DFT results

Q: What does r2SCAN+rVV10 give for fluorite-type PbF₂?
A: The G is 25 GPa and the Young's modulus is 67 GPa.
In experiments on it, the shear modulus is 22.97 GPa (fluorite, 300 K, Hill average of single-crystal elastic constants, ultrasonic pulse) and the Young's modulus is 60.6 GPa (β).

Q: What does DFT (r2SCAN) give for a (1 0 3) slab of tetragonal Cu2 Si2 Th1 (space group No. 139)?
A: The E_surf is 1.29 J m⁻².

Q: What does r2SCAN+rVV10, from the optical spectrum give for Ge3Te2S6 (space group Cccm)?
A: The Drude plasma energy ħω_p is 3.75 eV.

Q: What does r2SCAN, with independent particles give for tetragonal Al2 B1 La1 Ru2 (space group No. 123)?
A: The film extinction coefficient at 365 nm is 2.09 and the Re(ñ) of the film at 365 nm is 2.70.

Q: What does phonons at Γ and the response to a field (r2SCAN+rVV10) give for trigonal Ba1 Cu2 Ge1 Te4 (space group No. 152) (temperature: 600, bands: hse06, carriers: electrons, doping: 19)?
A: The ε_s (AMSET input) is 14.2 and the effective POP energy is 14 meV.

Q: What does DFT (r2SCAN) give for Hf5N4 (space group I4/m) (remark: the magnetic order is undecided)?
A: The net spin moment is 0.03 μ_B/atom.

Task: estimate the r2SCAN+U result for hexagonal Mg2 Ni1 O3 (space group No. 194) (temperature: 300).
Answer: Γ_4ph/Γ_total of heat-carrying phonons at room temperature (r2SCAN+U, BTE) 6.9 % and r2SCAN+U BTE phonon MFP at 50% thermal conductivity accumulation at room temperature 14.9 nm

Q: What does AMSET without the carriers' screening of phonons (r2SCAN's bands fitted to HSE06's, with spin-orbit coupling) give for monoclinic ordered ZnSb₁.₅As₀.₅ (space group No. 14) (temperature: 600, bands: hse06, carriers: holes, doping: 19)?
A: The 1/τ_POP (holes, pure crystal, 600 K) is 22.3 per ps and the thermoelectric power from AMSET for 10¹⁹ holes/cm³ at 600 K is 346 μV/K.

Q: What does Boltzmann equation in PET-MAD, on a structure that the potential relaxed and DFT didn't give for rhombohedral Hg3 O6 Te1 (space group No. 148) (temperature: 300)?
A: The relative coherence contribution to the lattice thermal conductivity at room temperature (BTE, machine-learned potential) is 10.68 %, the 4ph share of the total scattering rate of heat-carrying phonons at room temperature (phonon BTE with an ML potential) is 15.0 %, the mean free path above which phonons carry half of the heat at room temperature (Boltzmann transport, machine-learned potential) is 26.9 nm, the lattice thermal conductivity along the a axis at room temperature from the Boltzmann transport equation with a machine learning interatomic potential is 1.93 W m⁻¹ K⁻¹, the MLIP-based phonon thermal conductivity in the b direction at room temperature from Boltzmann transport theory is 1.93 W m⁻¹ K⁻¹ and the phonon thermal conductivity along the c axis at room temperature from the BTE with an ML potential is 0.98 W m⁻¹ K⁻¹.

Q: What does perturbation theory (r2SCAN) give for rhombohedral ordered GeTe₀.₇₅S₀.₂₅ (space group No. 166) (temperature: 600, bands: hse06, carriers: holes, doping: 19)?
A: The electronic relative permittivity ε_el provided to AMSET is 21.6.

Q: What does first-order quasi-harmonic phonons in HSE06 (with r2SCAN's k-mesh correction) give for rhombohedral B1 O3 Rh1 (space group No. 167)?
A: The HSE06 volume at room temperature including vibrational effects is 8.99 Å³/atom and the proportion of the positive thermal expansion contribution cancelled by negative-Grüneisen phonons at room temperature in HSE06 is 4 %.

Q: What does r2SCAN+rVV10 give for orthorhombic O5 Si2 Sr1 (space group No. 62)?
A: The net spin moment is 0.00 μ_B/atom.

Task: estimate the r2SCAN+rVV10 result for a (1 0 3) slab of tetragonal Bi1 In4 Te2 (space group No. 141).
Answer: E_surf 0.36 J m⁻²

Q: What does r2SCAN+U give for monoclinic O4 Ta1 Ti1 (space group No. 14)?
A: The G is 106 GPa and the Young's modulus is 275 GPa.

Q: What does DFT (r2SCAN) give for monoclinic As5 Si7 (space group No. 10)?
A: The atomic volume is 23.9 Å³/atom.

Task: estimate the DFT (r2SCAN) result for TeSe2 (space group P2/c).
Answer: G 6 GPa and Young's modulus 15 GPa

Task: estimate the DFT (r2SCAN) result for cubic Co4 Hf3 Mg1 Sb4 (space group No. 215) (remark: the magnetic order is undecided).
Answer: largest atomic magnetic moment 0.35 μ_B, magnetisation μ_0M 0.08 T, abs((N_↑ − N_↓)/(N_↑ + N_↓)) at E_F 57 % and ferromagnetic stabilization energy relative to the lowest competing magnetic order 6 meV per magnetic atom

Q: What does DFT (r2SCAN) give for a (2 0 1̄) slab of triclinic Al2 Cs4 O6 (space group No. 2)?
A: The E_surf is 0.45 J m⁻².

Task: estimate the DFT-PBEsol result for a (1 1 3̄) slab of monoclinic F6 Sn1 Ti1 (space group No. 5).
Answer: E_surf 0.15 J m⁻²

Q: What does DD-r2SCANH with spin-orbit coupling give for trigonal I3 In1 Zr1 (space group No. 162)?
A: The excess of the smallest direct bandgap over the fundamental bandgap at the DD-r2SCANH level is 0.05 eV.

Q: What does DFT-PBEsol give for Sc3As2Te (space group P-3m1)?
A: The K_0 is 84 GPa.

Q: What does r2SCAN+U, with independent particles give for trigonal Nb6 O11 V3 (space group No. 164)?
A: The film extinction coefficient at 365 nm is 1.59 and the Re(ñ) of the film at 365 nm is 2.39.

Q: What does DFT (LDA) give for K2FeO4 (space group Pnma) (compare: mixture)?
A: The volume V calculated within the local density approximation (LDA) is 14.80 Å³/atom, the E_form calculated within the LDA is -1.666 eV atom⁻¹ and the highest LDA on-site magnetic moment is 1.13 μ_B.
Measurements on K2FeO4 (Pnma) find a formation enthalpy of -1027 kJ/mol.

Task: estimate the DFT (LDA) result for rhombohedral As1 I2 Th2 (space group No. 166).
Answer: K_0 31 GPa

Q: What does evGW0 from r2SCAN give for tetragonal As2 Ga3 Li1 Se2 (space group No. 115)?
A: The minimum direct band gap (evGW0) is 2.13 eV.

Q: What does DFT (r2SCAN) give for SnB12Cl12 (space group Cm)?
A: The net spin moment is 0.00 μ_B/atom.

Task: estimate the DFT (r2SCAN) result for Mg2ZrSnO6 (space group R3).
Answer: atomic volume 11.4 Å³/atom

Q: What does linear response in r2SCAN give for orthorhombic B2 Ni1 Y1 (space group No. 62) (spin-orbit: if heavy)?
A: The λ_e-ph is 0.60.

Q: What does DFT (r2SCAN) give for monoclinic Ca2 In2 Rb1 Te8 Y3 (space group No. 12) (temperature: 300)?
A: The c-axis κ_lat at room temperature from first-principles Boltzmann transport (r²SCAN) is 1.22 W m⁻¹ K⁻¹.

Q: What does r2SCAN+rVV10 give for rhombohedral Br1 Cl3 In3 (space group No. 161)?
A: The net spin moment is 0.00 μ_B/atom.

Task: estimate the hybrid DFT (HSE06) result for orthorhombic Nd2 Te3 (space group No. 62) (remark: 4f levels left out).
Answer: calculated energy gap 0.37 eV
As measured, Nd2 Te3 (phase not stated) has a band gap of 0.8 eV.

Q: What does r2SCAN+rVV10 give for orthorhombic Cs1 H3 Pd1 (space group No. 71)?
A: The atomic volume is 19.4 Å³/atom.